Simulation summary

We ran harmonic transition-state theory on RPBE//rev-vdW-DF2 on adsorbed SiH3N(CH3)2 splitting into adsorbed N(CH3)2 and adsorbed SiH3 on the Si-terminated (111) facet of CoSi2, precovered with 6.3 CH2CHCH2 nm⁻² (1.12 nm² cell) (remark: the barrier may be too high, as the path starts above the reactants' lowest state; the surface itself rearranges; the layer rearranges into a higher form than its reference, and a lower one may exist; the search may have missed a lower arrangement of the layer; the barrier may be too low, as DFT didn't follow the whole path; a lower path may have been missed; may be too fast, as any rise to the separated fragments isn't counted) and found that its log10 of the reactive sticking coefficient at 300 °C, neglecting site blocking by the layer is -86.8.
When CH3CH(CH3)OH adsorbed on Ir(111) precovered with 2.5 Me-amd per nm² (1.61 nm² cell, Me-amd: N,N'-dimethylacetamidinate) is calculated with optB88-vdW//rev-vdW-DF2 (remark: the same calculation in rev-vdW-DF2 missed its lab check on clean surfaces; the clean surface's cell may differ in width; it binds differently on the clean surface), the shift in adsorption energy vs. the clean surface (positive if weaker) is -0.02 eV.
When an O atom (in C7H9MgO3; bonded to C and O; one of 2 alike) of the adsorbed product of the step O-Mg(EtCp)* + O3 → O-Mg(EtCpO3)* (earlier: Mg(EtCp)2 binds at O-H and loses EtCp as EtCpH) on α-cristobalite SiO2(101) with 4.9 single silanols per nm² (coverage 0.61 per nm²) is calculated with PBEsol ΔSCF on r²SCAN+rVV10 geometries (remark: not checked against measurements; the product may have lower forms; less sure, as electrons probably drifted into a level that the hole pulls down), the O 1s binding energy shift relative to O bonded to O in gas-phase O3 is -3.70 eV.
We ran r²SCAN+rVV10//rev-vdW-DF2 on RhCl(CO)2 on Al/Rh-terminated RhAl(110) with 3.0 preadsorbed CH3CH(CH2)CH3 per nm² (1.01 nm² cell) (remark: the same calculation in rev-vdW-DF2 missed its lab check on clean surfaces; an adsorbed state may be short-lived; it may split as it lands) and found that its shift in adsorption energy vs. the clean surface (positive if weaker) is -0.01 eV.
When Sb on Al's site at the 1/2⟨110⟩ 60° dislocation in Al in Fm-3m (Burgers vector 1/2⟨110⟩, line along ⟨110⟩, glide plane (111), one defect per 8.5 Å of line) is calculated with r²SCAN on PBEsol geometries (remark: this method missed its lab check), the segregation energy to the dislocation, sign chosen so that positive means attraction is 0.57 eV.
When the reaction Si-O + HBr → Si-Br + H-O of one molecule with one Si-O bond in organosilicate glass (SiCOH) with one methyl group to three Si (modelled as Si30C10O55H30) (at one 1.61 Å bond picked as typical, with the attacked Si bonded to 4 O, and the leaving O to 2 Si at an angle of 138° to the bond) is calculated with transition-state theory on r²SCAN+rVV10 (remark: not checked against measurements; the glass is a bond-switching model; rough, as the saddle's unstable mode wasn't resolved; no tunnelling or back reaction), the common logarithm of the preexponential factor A in s⁻¹ (T = 25 °C, zero-point contribution included) is 10.1, the log₁₀ of the elementary-step rate constant in s⁻¹ once the molecule has reached the bond, at 400 °C is -4.8, the log₁₀ k_eff (effective rate per bond in s⁻¹, equilibrium with 1 bar gas, 400 °C) is -8.6, the common logarithm of the preexponential factor A in s⁻¹ (T = 400 °C, zero-point contribution included) is 10.8, the log₁₀ of the elementary-step rate constant in s⁻¹ once the molecule has reached the bond, at 900 °C is 2.0 and the log₁₀ k_eff (effective rate per bond in s⁻¹, equilibrium with 1 bar gas, 900 °C) is -2.8.
When the N–Zr complex (N_{i}–Zr_{Al}) in AlN (charge -1, spin 1/2, about C1 symmetry, nucleus: Al with 5 N at 1.89 to 1.97 Å, 1.89 Å from the atom with the most spin) is calculated with HSE06 (remark: this charge is never the stable one; the isotropic part lacks core polarization), the smallest-magnitude principal component of A(²⁷Al) is -26.3 MHz, the aluminum-27 A-tensor principal value ranked second by magnitude is -32.1 MHz and the largest-magnitude principal value of the ²⁷Al hyperfine tensor is -34.1 MHz.
We ran r²SCAN+rVV10 with HSE06 band edges on interstitial Pt in zinc-blende InSb in F-43m (in the growth that favours it most, with chemical potentials relative to the elements of -1.27 eV for Pt) (remark: an unsure finite-size correction; a lower state may be missing; not checked against measurements) and found that its defect formation energy at the valence band maximum (q = 0) is 2.28 eV and its E_form (E_F at midgap) is 2.28 eV.
When boron substituting for silicon with added hydrogen close to the interface between HfO2 and Si(001) (8.6 Å into the Si from interface 1, the upper (001) face of Si against HfO2) is calculated with HSE06 (remark: one site in one model; not checked against measurements), the binding energy E_b (> 0 if bound) with respect to the H interstitial 7.9 Å deep in Si, for E_F at the Si VBM is 0.91 eV, the energy released on capture of an interstitial H atom from 7.9 Å inside the Si with the Fermi level midway between the VBM and CBM of Si is 0.91 eV and the binding energy E_b vs. H_i located 7.9 Å into the Si (E_F at the Si CBM, positive = bound) is 0.26 eV.
When an O atom (bonded to 2 In and 1 Ga; 3.05 Å from the defect) at an O vacancy holding two H (charge 0; as two H on metals; the missing O was bonded to 1 In and 2 Ga; nearest metals Ga at 2.0 Å, Ga at 2.1 Å, In at 2.4 Å, In at 2.9 Å and Ga at 3.6 Å) in indium gallium oxide (amorphous, 2 In per 1 Ga) is calculated with r²SCAN (remark: not checked against measurements; a learned potential made the glass; with the core hole its sign may differ), the O 1s binding energy shift without final-state effects, relative to the O average in the defect-free film is 0.09 eV and the change in the atom's initial-state O 1s binding energy on introducing the defect is 0.08 eV.
We ran PBEsol on r²SCAN geometries on one impact of a neutral 50 eV Xe atom on monoclinic HfO2(-111) after fluorination to a coverage of 18.3 F/nm² (incident along the normal, on a line that passes 1.14 Å from F 1.0 Å above the top and 1.30 Å from Hf 0.5 Å below the top, slab at 0 K, at the moment of the greatest force on the projectile) (remark: not checked against measurements; one trajectory, not a mean) and found that its relative potential energy (reference: substrate at rest, projectile far from the surface) is 18.96 eV.
When the scission of the Si-N bond of Si(OH)3-NHSiH3 (a Si3N4 model cluster) by OH⁻ in aqueous solution (4 further explicit waters, etchant at 1 mol/L, associative path) is calculated with ωB97M-V/C-PCM//B3LYP-D4 (remark: this method missed its lab check; ωB97M-V's Si-N barriers are far below those from measured etch rates), the Gibbs free energy barrier at 25 °C (largest rise from the reactants or any preceding minimum) is 61.0 kJ/mol and the log10 of the per-bond transition state theory rate in s⁻¹ at 25 °C in 1 M etchant is 2.1.
When a surface N atom (bonded to 3 Si, and to Al of the adsorbate; 0.1 Å below the adsorbate-free surface's top heavy atom) beside reacted AlMe3 (split into CH3Al (on N) and 2 × CH3 (on Si)) on bare β-Si3N4(10-10) (coverage 0.76 per nm²) is calculated with HSE06 ΔSCF on r²SCAN+rVV10 geometries (remark: its lab check passed, but had no case like this; other products may be lower), the binding energy E_b of the nitrogen 1s level with respect to the vacuum level of the surface without adsorbates (calibrated to one measured line) is 404.28 eV and the ΔBE(N 1s) vs. the substrate peak is 0.69 eV.
We ran r²SCAN on HSE06 geometries on the vacancy–Mg complex (V_{O}–Mg_{Al}) in theta-Al2O3 (charge 0, spin 1/2, on the O site with 3 Al at a mean 1.83 Å and the Al site with 6 O at a mean 1.93 Å, about C1 symmetry, nucleus: Al with 3 O at 1.74 to 1.78 Å, with the most spin) (remark: this charge is never the stable one) and found that its quadrupole coupling constant C_Q(²⁷Al) is 7.60 MHz and its integrated spin magnetization in the atom's Voronoi volume is 0.455 electrons.
When a substitutional Hg dopant (Hg_{C}) in C in Fd-3m (charge -1, spin 1/2, about C3v symmetry, nucleus: C with 4 C at 1.54 to 1.57 Å, 4.7 Å from the atom with the most spin, mean of 3 alike) is calculated with r²SCAN on HSE06 geometries, the integrated spin magnetization in the atom's Voronoi volume is 0.007 electrons.
We ran r²SCAN on the O–Be complex (O_{C}–Be_{Si}) in 4H-SiC in P6_3mc (in its lowest form at each charge) (remark: not checked against measurements) and found that its algebraically smallest eigenvalue of P_ij, the elastic dipole tensor, in the 0 charge state (positive if the crystal expands) is -7.1 eV, its intermediate eigenvalue of the elastic dipole tensor in charge state 0 (positive for lattice expansion) is -6.2 eV and its maximum eigenvalue of the elastic dipole tensor P_ij for q = 0 (positive = expansive) is 2.0 eV.